Simulation summary

With rev-vdW-DF2, we obtain for Hf₂ZrS₅Te (P1) a directionally averaged hole effective mass (harmonic mean) of 0.348 m₀ and an E_mix (ref. Hf₃S₅Te and Zr₃S₅Te, both R3) of 0.244 meV per atom. Calculations on Ca₃MgSO₃ (Amm2) with mTASK yield a directionally averaged hole effective mass (harmonic mean) of 0.804 m₀.